Calculated properties

Sm5TlSi2 (space group #140) | r²SCAN+rVV10 | bulk modulus 60 GPa
YCuOTe (space group #129) | r2SCAN | bulk modulus 82 GPa
V5W4S (space group #63) | r2SCAN | bulk modulus 240 GPa
Fe3Co (space group #123) | r2SCAN | bulk modulus 199 GPa
RaCu4Se3 (space group #63) | r2SCAN | bulk modulus 58 GPa
Mn5Rh4Au4Sn (space group #65) | r2SCAN | bulk modulus 155 GPa
ThCd3P2Se2 (space group #160) | r²SCAN+rVV10 | bulk modulus 64 GPa
Li2Mg3BeIn2Te8 (space group P1) | r²SCAN+rVV10 | bulk modulus 34 GPa
W2Fe3Si (space group #194) | r2SCAN | bulk modulus 237 GPa
Ba4Ti7TaAs8O4 (space group #47) | r2SCAN | bulk modulus 82 GPa
KCuPtS3 (space group #63) | r2SCAN | bulk modulus 41 GPa
magnesia (space group #187) | r2SCAN | bulk modulus 164 GPa [expt.: MgO (periclase, Fm-3m): bulk modulus 160.3 GPa]
infinite-layer SrFeO2 | r²SCAN+U | bulk modulus 116 GPa
Al2O3 (space group C2/c) | PBEsol | bulk modulus 184 GPa [expt.: Al2O3 (corundum, R-3c): bulk modulus 257 GPa (298 K, isothermal, K' fixed at 4)]
Nd3Pt2 (space group #148) | r2SCAN | bulk modulus 72 GPa
LiY7Cu15TaO32 (space group #1) | r²SCAN+U | bulk modulus 173 GPa
CdGe3Se4 (space group #160) | r²SCAN+rVV10 | bulk modulus 41 GPa
BaLaSc6Au8Ge8 (space group #143) | r2SCAN | bulk modulus 90 GPa
Hf3MoO9 (space group #2) | r2SCAN | bulk modulus 133 GPa
Sr2CaGeI2 (space group #12) | r²SCAN+rVV10 | bulk modulus 24 GPa
Ca3CdSe4 (space group Pm-3m) | r²SCAN+rVV10 | bulk modulus 57 GPa
RaRhAl4 (space group #51) | PBEsol | bulk modulus 57 GPa
In2Ti4N3 (space group #166) | r2SCAN | bulk modulus 167 GPa
RbLi2Mn2SiAs (space group P4/nmm) | r2SCAN | bulk modulus 27 GPa
MgIn4ON4 (space group Pmn21) | r²SCAN+rVV10 | bulk modulus 135 GPa
LuZr2As3 (space group #166) | r2SCAN | bulk modulus 110 GPa
YSiTe3 (space group #148) | r2SCAN | bulk modulus 16 GPa
Na8Zr18N27 (space group #164) | r2SCAN | bulk modulus 131 GPa
La2Zn3Cl12 (space group #15) | r²SCAN+rVV10 | bulk modulus 34 GPa
Tl2Ru2O7 (space group Fd-3m) | r2SCAN | bulk modulus 170 GPa
Ac2TeS2 (space group P-3m1) | r²SCAN+rVV10 | bulk modulus 55 GPa
tetraphosphorus decasulfide (space group #2) | r²SCAN+D4 | bulk modulus 9 GPa